Simulation summary

formula  symmetry  case  method  remark  result
MnFe2Ni  P3m1  -  vdW-DF-cx  -  magnetic moment 2.22 μB per atom
Nb2Pt3  C2/m, monoclinic  -  HISS  -  density of states within about 0.4 eV of the Fermi level 0.444 states/eV per atom
NiS2  P2_1/c, monoclinic  atomically thin sheet, 4-layer slab  HSE  -  electron affinity 4.09 eV
ZnTiO3(100) slab  P-1, triclinic  9.9 Å slab  GGA-PBEsol  -  ionization energy 6.62 eV
ordered GaTe0.25Se0.25S0.5  Cm, monoclinic  -  PET-OMAD-S+D3(BJ) (machine-learned potential)  -  shear modulus (Hill average) 22.90 GPa; Young's modulus (Hill average) 57.04 GPa; Poisson's ratio (Hill average) 0.245
Ba2SrTaO6(010) slab  C2/m, monoclinic  9.1 Å slab  HSE  doubtful: it includes the strain energy of another functional's geometry  surface energy 0.93 J/m²
Zr4AuSnC2  P-6m2  Pt substituting for Au, 1 in 4  r²SCAN  -  lattice constant a 3.360 Å; lattice constant c 14.27 Å; mean distance from the doped site to its 6 nearest neighbours 2.886 Å; change in volume per atom -0.612 %
K2Te5  C2/m, monoclinic  neutral Cu at an interstitial site (Cu_{i}), K-rich case, periodic cell with 28 atoms  r²SCAN  -  formation energy 0.54 eV